PbMo3Se3 in P63/m | r²SCAN | mass density: 8.13 g cm⁻³ | decomposition energy (negative if stable): 91 meV/atom | crystal binding energy relative to isolated atoms: 4.32 eV/atom